AsSe2 (space group No. 5) / r²SCAN+rVV10 / formation enthalpy: -0.10 eV per atom
Ru5ZnSi4 (space group No. 166) / r2SCAN / formation enthalpy: -0.59 eV per atom
Mg4NiPb (space group P4/nbm), (110) surface / the study of adsorption in HSE06+D4 (starting from r²SCAN's structures) / ΔE_ads of Cl (HSE06-D4): -2.20 eV / adsorption energy E_ads of OH calculated using HSE06 with the D4 dispersion correction: -1.84 eV / E_ads(Cl) − E_ads(OH) (HSE06+D4): -0.363 eV
LiY2Si2(310) surface (space group No. 127) / r2SCAN / work function φ: 3.51 eV
Mg2Cd3TeS4 (space group No. 119) / r2SCAN / high-frequency dielectric constant ε_∞ (r2SCAN): 5.18
Ca2SnO4 (space group No. 55), point defect F_i / r2SCAN / ΔV on adding one F atom: 5.1 Å^3 / total magnetic moment of the cell with one extra F atom relative to the pristine cell: 0.99 μB
Rb2InGe4As7 (space group No. 8) / r²SCAN+rVV10 / rigidity modulus: 18 GPa / elastic modulus (E): 42 GPa
Hf2AlC MAX phase (space group No. 194) / r2SCAN / bulk modulus B_0: 145 GPa
quadruple perovskite CeCu3Mn4O12 / r2SCAN / bulk modulus B_0: 217 GPa
SiAs4Se8 (space group F-43m) / HSE06+D3 / magnetization M: 0.00 Bohr magnetons per atom
Li2CuCo2O6 (space group No. 12) / r²SCAN+U / computed minimum vertical gap between the valence and conduction bands: 1.34 eV
ThHf2N4 (space group No. 63) / r2SCAN / rigidity modulus: 129 GPa / elastic modulus (E): 325 GPa
Y2Si3O3N4 (space group No. 113) / r²SCAN+U ΔSCF, scaled to measurement / estimated energy of the first Ce³⁺ 4f–5d absorption band: 2.82 eV
Ho2Nb3Si4 (space group Pnma) / r2SCAN / atomic volume: 17.9 Å^3/atom
V3BO6(210) surface (space group No. 62) / r²SCAN+U / E_vac − E_VBM: 5.05 eV
La2Pd2Ga(001) surface (space group No. 71) / the study of adsorption in BEEF-vdW (on RPBE's structures) / BEEF-vdW ensemble spread of the H* binding energy: 0.13 eV / σ(E_ads) of CO from the BEEF-vdW ensemble: 0.22 eV / σ_BEEF-vdW(ΔE_ads(H) − ΔE_ads(CO)): 0.15 eV